Calculated properties

formula & space group & case & method & remark & result \\
\hline
GaN & P6$_3$mc, #186 & primary knock-on gallium atom, wurtzite, PKA bonded to 4 N, 192-atom supercell at 0 K, recoil direction [0.91 -0.22 -0.69 -1], 48° from the direction to a bonded neighbor, impact parameter 0.9 Å with the N atom 4.5 Å ahead & r2SCAN molecular dynamics & - & peak kinetic energy of any non-PKA atom (11.9 eV recoil) 1.3 eV; peak kinetic energy of any non-PKA atom (14.3 eV recoil) 1.7 eV; peak kinetic energy of any non-PKA atom (17.2 eV recoil) 1.9 eV; peak kinetic energy of any non-PKA atom (20.6 eV recoil) 2.1 eV; peak kinetic energy of any non-PKA atom (24.8 eV recoil) 2.9 eV; peak kinetic energy of any non-PKA atom (27.1 eV recoil) 3.8 eV \\
amorphous oxide with a metal composition of In:Ga:Zn = 3:1:1 & - & In atom (bonded to 4 O; to 5 O without the defect; 3.67 Å from the defect) at interstitial H (charge +1; as a hydroxyl; nearest metals Ga at 2.4 Å, Zn at 2.4 Å, Zn at 2.7 Å, In at 3.0 Å and In at 3.2 Å) & r2SCAN & such values missed their lab check, which had only other elements; a learned potential made the glass & ¹¹⁵In quadrupolar coupling constant C_Q 380 MHz; electric field gradient asymmetry parameter 0.85 \\
amorphous In-Zn oxide (In:Zn = 2:1) & - & O atom (of a hydroxyl; neighbours Zn at 2.05 Å (which has 4 O), In at 2.21 Å (5 O), In at 2.26 Å (4 O); H at 0.975 Å; 0.97 Å from the defect) at interstitial H (charge -1; as a hydroxyl; nearest metals Zn at 2.5 Å, Zn at 2.6 Å, Zn at 2.6 Å, In at 2.7 Å and In at 2.8 Å) & r2SCAN ΔSCF & a learned potential made the glass; it may ionize in a larger cell; metals trap two of the electrons, and in HSE06 such forms are almost never as stable as charge +1; without the cell's charged background, about 0.2 eV higher per unit of positive charge & oxygen 1s core-level binding energy minus its mean value in the film without defects 1.69 eV \\
ZnGaInO$_4$ & P2/m, #10 & substitutional W impurity at the In site paired with a Ga vacancy (WIn–VGa), Ga and Zn ordered in rows, charge -1, spin 1/2, on the In site with 6 O at a mean 2.19 Å, about C1 symmetry, nucleus: In with 6 O at 2.12 to 2.26 Å, 3.34 Å from the atom with the most spin & HSE06 & sensitive to the k-mesh; the isotropic part lacks core polarization & ¹¹⁵In hyperfine A-tensor eigenvalue with the smallest absolute value 313 MHz; A(¹¹⁵In) principal value (second largest in magnitude) 314 MHz; largest-magnitude principal component of the indium-115 hyperfine interaction 327 MHz \\
germanium dangling bond back-bonded to three germanium atoms near the interface of HfO$_2$ with Ge(001) & - & 0.6 Å into the Ge from interface 1, the upper (001) face of Ge against HfO2, total charge +1, reaction: Ge-H → bare Ge + H in a nearby bond & HISS & one path at one site in one model; a route with other bond changes is lower; an end point may not be fully relaxed; may include a change elsewhere in the stack; the climb out of an intermediate well exceeds this barrier; more than one step, with one saddle converged; not checked against measurements & activation energy of the reverse reaction 0.72 eV \\
amorphous oxide with a metal composition of In:Ga:Zn = 5:1:6 & - & O atom (bonded to 2 In and 2 Zn; 3.52 Å from the defect) at interstitial H (charge +1; as a hydroxyl; nearest metals Zn at 2.4 Å, In at 2.5 Å, In at 2.6 Å, In at 2.7 Å and In at 3.0 Å) & r2SCAN & such values missed their lab check; a learned potential made the glass; the structure isn't a minimum in HSE06 & ¹⁷O quadrupolar coupling constant C_Q 3.32 MHz; electric field gradient asymmetry parameter 0.53 \\
PdSi & Pnma, #62 & isolated [100] wire in vacuum, 0.64 nm in diameter,, 12 atoms per unit cell, composition Pd$_6$Si$_6$, T = 300 K, transport along the wire axis & PBEsol + non-self-consistent spin-orbit coupling on rescaled r2SCAN geometries & not checked against measurements; very sensitive to the Fermi level & ballistic quantum conductance at ΔE$_F$ = -0.2 eV 1.87 G₀; ballistic quantum conductance at ΔE$_F$ = -0.1 eV 1.90 G₀; ballistic quantum conductance at ΔE$_F$ = +0.1 eV 1.02 G₀; ballistic quantum conductance at ΔE$_F$ = +0.2 eV 1.00 G₀ \\
gas-phase dissociation W(CO)4(thf) → W(CO)3(thf) + CO & - & thf: tetrahydrofuran & B2GP-PLYP-D3(BJ)//ωB97X-D3(BJ) & not checked against measurements & bond cleavage energy at 0 K 1.94 eV \\
near-interface V_Ga, fully strained (pseudomorphic) Al$_{0.5}$Ga$_{0.5}$N on GaN(0001) & - & 1.0 Å into GaN from interface 1, Ga-face (0001) GaN against Al$_{0.5}$Ga$_{0.5}$N, site bonded to 4 N, E$_F$ at the GaN VBM, μ_Ga from α-Ga & HSE06 & one site in one model; the defect moves or rebonds away from this site; includes a wider rearrangement of the stack; a hybrid's energy for a metal is a doubtful reference; not checked against measurements & E^f (q = +3) 5.35 eV \\
pristine (10$\bar{1}$0) surface of wurtzite ZnO & - & ordered monolayer of the phosphonic acid C6H2F5O3P (R-PO(OH)2 → RPO3H* + H*, R = pentafluorophenyl, H* on a surface anion) & optB88-vdW on rev-vdW-DF2 geometries & not checked against measurements; a small difference, which magnifies errors; at one density or more, protons moved, so the layer isn't quite the equation's product & ΔE per added molecule (2.39 → 2.98 molecules/nm², ΔE < 0 favorable) -3.9 eV; ΔE per added molecule (2.98 → 3.98 molecules/nm², ΔE < 0 favorable) -2.8 eV \\
amorphous In-Ga-Zn oxide (In:Ga:Zn = 2:1:2) & - & Zn atom (bonded to 4 O; 3.48 Å from the defect) at an O vacancy holding one H (charge -1; as H on metal; the missing O was bonded to 2 In and 2 Zn; nearest metals In at 2.0 Å, Zn at 2.0 Å, In at 2.1 Å, Zn at 2.3 Å and Ga at 3.4 Å) & r2SCAN & such values missed their lab check; a learned potential made the glass; it may ionize in a larger cell; metals trap two of the electrons, and in HSE06 such forms are almost never as stable as charge +1 & ⁶⁷Zn NMR quadrupolar coupling parameter C_Q 17.6 MHz; electric field gradient asymmetry parameter 0.22 \\
4H-SiC & - & substitutional Cl impurity at the C site paired with a substitutional Sc impurity at the Si site (ClC–ScSi), 4H polytype, -2 charge state, C1 symmetry & r2SCAN & - & d$_{min}$(Cl–Si) at the defect 2.135 Å; net μ$_{spin}$ 0 μB \\
partially F-terminated AlN(0001) (three F to every four top Al atoms) & - & C atom (bonded to N and Al of the surface) of reacted CF2 (split into C (on Al and N) and 2 × F (on Al)), at a coverage of 1.00/nm² & PBEsol ΔSCF on r2SCAN+rVV10 geometries & its lab check passed, but had no case like this; the slab has an unscreened polarization field; the slab's own field lowers the top's lines by roughly 0.55 eV against the substrate's; other products may be lower; less sure, as electrons probably drifted into a level that the hole pulls down & C 1s core-level binding energy (CLBE, from the surface's pre-adsorption vacuum level, aligned to one measured peak) 292.80 eV \\
EtSH adsorbed on bare IrO2(110) & - & coverage 0.83 per nm², intact & r2SCAN+rVV10 in VASP & this method missed its lab check; the thin slab distorts; at best metastable, as a reacted form is lower in r2SCAN+rVV10 & electronic adsorption energy ΔE$_{ads}$, exothermic negative -3.07 eV \\
OH-terminated amorphous HfO$_2$ (6.7 OH nm⁻²) & - & Si atom (in C2H6ClSi; bonded to 2 C and Cl, and to O of the surface) of reacted SiMe2Cl2 (split into C2H6ClSi (on O) and Cl (on Hf)), at a coverage of 0.84/nm² & PBEsol ΔSCF on r2SCAN+rVV10 geometries & not checked against measurements; one small patch, and a learned potential made the glass; other products may be lower & core-level Si 2p3/2 binding-energy shift (relative to Si bonded to 2 C and 2 Cl in gaseous SiMe2Cl2) -1.92 eV \\
Bi3SbTe6 & R-3m & interstitial B, an ordered alloy & r2SCAN+rVV10 with HSE06 band edges & a lower state may be missing; spin-orbit coupling matters here, and is left out; this method missed its lab check & E(+/3+) - E$_{VBM}$ 0.34 eV; E$_{CBM}$ - E(+/3+) 0.35 eV \\
Mo$_2$N & I4$_1$/amd, #141 & substitutional Re impurity at the Mo site (ReMo) & RPBE on r2SCAN geometries & not checked against measurements; the host's order may not be its lowest; the perfect host can distort, which makes this less sure; may not be converged with the cell's size & heat of solution of rhenium (references: bulk Re and bulk Mo) 0.65 eV \\
amorphous oxide with a metal composition of In:Ga:Zn = 2:3:1 & - & In atom (bonded to 6 O; 2.87 Å from the defect) at interstitial H (charge +1; as a hydroxyl; nearest metals Ga at 2.5 Å, In at 2.6 Å, Ga at 2.7 Å, In at 2.9 Å and Ga at 2.9 Å) & LAK on r2SCAN geometries & such values missed their lab check, which had only other elements; a learned potential made the glass & ¹¹⁵In quadrupolar coupling constant C_Q 165 MHz \\
amorphous In-Zn oxide (In:Zn = 1:1) & - & O atom (bonded to 1 In and 3 Zn at 1.95 to 2.14 Å), defect-free, quenched sample 7 & r2SCAN & such values missed their lab check; a learned potential made the glass & ¹⁷O quadrupolar coupling constant C_Q -2.99 MHz; electric field gradient asymmetry parameter 0.38 \\
system of one Br atom and an unsupported 1H-MoS$_2$ monolayer with one vacant S site in its upper face & - & - & r2SCAN+rVV10 & barely checked against measurements & binding energy at the most stable site (relative to the free atom, positive if bound) 2.70 eV; deepest-site energy with respect to half a Br$_2$ molecule -1.55 eV; energy of the deepest site relative to adsorption on the pristine sheet -1.99 eV \\
rutile TiO$_2$ & P4$_2$/mnm, #136 & substitutional Tc impurity at the Ti site (TcTi), charge +2, spin 1/2, about C2 symmetry, nucleus: Tc with 6 O at 1.74 to 2.12 Å, part of the defect and with the most spin & HSE06 & - & spin density integrated over the atom's Voronoi cell 0.800 electrons; spin-up minus spin-down s occupation in the atom's PAW sphere 0.004 electrons; spin-up minus spin-down p occupation in the atom's PAW sphere 0.003 electrons; N$_d$↑ − N$_d$↓ in the atom's PAW sphere 0.789 electrons; f-orbital spin population in the atom's PAW sphere 0.001 electrons \\
the reaction cyclo[C(CH)CCCCH(O)]* → CHC(C)CH(O)CC* on Ir(100) & - & - & RPBE//rev-vdW-DF2 & not checked against measurements & surface reaction energy ΔE, each adsorbate in its own cell -0.22 eV \\
Zn on Si's site near the interface of pseudomorphic Si0.75Ge0.25 on Si(001) & - & 2.0 Å into the Si from interface 1, at a site bonded to 4 Si, Fermi level at the VBM of Si0.75Ge0.25, against hcp Zn and Si & HISS & one site in one model; a hybrid's energy for a metal is a doubtful reference; not checked against measurements & E^f (q = 0) 2.63 eV; E^f (q = -1) 2.71 eV; E^f (q = -2) 3.27 eV \\
substitutional Ga on an Al site near the amorphous Al$_2$O$_3$/amorphous InGaZn$_4$O$_7$ interface & - & 0.0 Å into the amorphous InGaZn4O7 from interface 2, at a site bonded to 4 O, Fermi level at the VBM of amorphous InGaZn4O7, against α-Ga and fcc Al & HSE06 & one site in one model; a hybrid's energy for a metal is a doubtful reference; not checked against measurements & E^f (q = 0) 3.01 eV \\
IrSi & Pnma, #62 & Au impurity, Δμ$_i$ ≤ 0 and vacancy E$_f$ ≥ 0 as the only bounds on the rich limits, no limits from other compounds & r2SCAN & this method missed its lab check; this route is in doubt & equilibrium E$_a$ for Ir-vacancy-assisted diffusion from the ground-state site, Ir-rich 4.97 eV; equilibrium activation energy for diffusion by the Ir vacancy mechanism, relative to its most stable site (Si-rich limit) 3.51 eV \\
polar orthorhombic (Pca21) Hf0.5Zr0.5O2 with Sc on 3.12% of the cation sites and H on 1.56% of the anion sites & - & stress-free, one quasi-random Zr16Hf15ScO63H cell & r2SCAN+rVV10 & not checked against measurements & isotropic aggregate bulk modulus, (K$_V$ + K$_R$)/2 219 GPa; shear modulus (Voigt–Reuss–Hill average) 113 GPa \\
H-terminated Si(100)-(2×1) (one H per dimer atom) & - & Cl atom (bonded to Si of the surface) of adsorbed atomic Cl, at a coverage of 0.85/nm² & r2SCAN ΔSCF on r2SCAN+rVV10 geometries & its lab check passed, but had no case like this; a bond of the surface opens & Cl 2p3/2 core-level binding energy (CLBE, from the surface's pre-adsorption vacuum level, aligned to one measured peak) 203.97 eV \\
amorphous In-Ga-Zn oxide (In:Ga:Zn = 1:2:1) & - & O atom (bonded to 1 In and 2 Ga; 3.23 Å from the defect) at an O vacancy (charge 0; the missing O was bonded to 1 In, 1 Ga and 1 Zn; nearest metals Ga at 1.7 Å, Zn at 1.7 Å, In at 2.9 Å, Ga at 3.1 Å and Ga at 3.2 Å) & HSE06 on r2SCAN geometries & such values missed their lab check; a learned potential made the glass; includes a lasting rearrangement of the glass & ¹⁷O quadrupolar coupling constant C_Q 6.88 MHz \\
Cu2O & Pn-3m & interstitial H, net spin 0 μB at charge +1 and 1 μB at charge 0, in a metastable form at charge 0 & DD-r2SCAN & such values missed their lab check & vertical defect-to-conduction-band transition energy, initial charge 0 1.54 eV; vertical emission energy for recombination of a valence band hole with the defect in charge state 0 0.60 eV \\
CoSi$_2$ & Fm$\bar{3}$m, #225 & B interstitial (B$_{\mathrm{i}}$), energetically preferred kick-out site, B on the Co site with the Co atom pushed off-lattice, B coordinated by 8 Si, B$_2$H$_6$ as B source, H$_2$ as by-product & RPBE on rescaled r2SCAN geometries & not checked against measurements; the lowest interstitial has a host atom off its site, which may take a high barrier to reach; in the undisturbed crystal it would dissolve less, bind to vacancies much more strongly and perhaps move faster & E$_{sol}$ (no ZPE) 1.01 eV; energy of dissolution (r2SCAN ZPVE included) 0.66 eV \\
MgO & Fm-3m & Na on Mg's site next to a vacancy of Mg, charge -1, spin 1, about C2v symmetry, nucleus: Na with 6 O at 2.21 to 2.25 Å, part of the defect, 2.25 Å from the atom with the most spin & PBEsol on HSE06 geometries & - & ²³Na nuclear quadrupole coupling constant -1.00 MHz; spin density integrated over the atom's Voronoi cell -0.003 electrons \\
gaseous WOF & - & name: fluorooxotungsten & binary-encounter-Bethe (BEB) theory on G0W0 levels//ωB97X-D3(BJ) & not checked against measurements & total electron-impact ionization cross section at the peak 7.85 Å²; incident electron energy at maximum ionization cross section 87 eV \\